DFT results

According to optB88-vdW//rev-vdW-DF2, the RhCl(PF3)* fragmentation step giving RhCl* + PF3* on an Rh(100) slab (remark: this method puts whole depositions too far uphill) has a ΔEr (each adsorbed species calculated separately) of -0.12 eV.
At the optB88-vdW//rev-vdW-DF2 level, Al(Me-amd) dissociation on Cu(111) (Al(Me-amd)* → Al* + Me-amd*) (Me-amd: N,N'-dimethylacetamidinate) (remark: this method puts whole depositions too far uphill) shows a ΔEr (each adsorbed species calculated separately) of 1.47 eV.
At the RPBE//rev-vdW-DF2 level, the reaction Al(N(CH3)2)3I* → Al(N(CH3)2)3* + I* on Al/Cu-terminated θ-CuAl2(101) (remark: this method puts whole depositions too far uphill) shows a ΔEr (each adsorbed species calculated separately) of -0.69 eV.
According to r2SCAN+rVV10//rev-vdW-DF2, the reaction Cu(P(CH3)3)(acac)* → Cu(P(CH3)3)* + acac* on Al/Cu-terminated η2-CuAl(001) (axes b < c < a) (acac: acetylacetonate) (remark: this method puts whole depositions too far uphill) has a ΔEr (each adsorbed species calculated separately) of -0.53 eV.
According to RPBE//r2SCAN+rVV10, the reaction N-Al(NH2)(OiPr)* + NH3 → N-Al(NH2)2* + iPrOH (co-reactant's ligand exchange; following N-H* + AlMe2(OiPr) → N-AlMe(OiPr)* + CH4 and then N-AlMe(OiPr)* + NH3 → N-Al(NH2)(OiPr)* + CH4; the grafted Al is bonded to one N and two NH2 of the surface) on (0001) surface of β-Si3N4 covered with NH2 (6.0 nm⁻²) and NH (6.0 nm⁻²) (lateral cell size 1.50 nm²) (remark: not checked against measurements) has a reaction energy from separated reactants to separated products of 0.31 eV, a ΔE from infinitely separated reactants to infinitely separated products for the best of the sites tested of 0.27 eV, a net energy change for adsorption plus surface reaction, starting from separated reactants and excluding product desorption of 0.22 eV and a desorption energy E_des of the gaseous product of 0.10 eV.
At the r2SCAN+rVV10//rev-vdW-DF2 level, the reaction Ti(N(CH3)2)Cl2* → Ti(N(CH3)2)Cl* + Cl* on Si/Ti-terminated Ti5Si3(0001) (remark: this method puts whole depositions too far uphill; run without spin, with rev-vdW-DF2's change with spin added; the program warned about an electronic state) shows a ΔEr (each adsorbed species calculated separately) of -0.48 eV.
At the RPBE//rev-vdW-DF2 level, the reaction Si3H8* → SiH3SiH2* + SiH3* on Ni/Si-terminated NiSi(010) (axes b < a < c) (remark: not checked against measurements; an adsorbate has partly split; a pose with a barely broken bond is lower) shows a ΔEr (each adsorbed species calculated separately) of -0.87 eV.
At the optB88-vdW//rev-vdW-DF2 level, HCl_ads → Cl_ads + H_ads on RuAl(110), Al/Ru-terminated (remark: not checked against measurements) shows a ΔEr (each adsorbed species calculated separately) of -1.62 eV.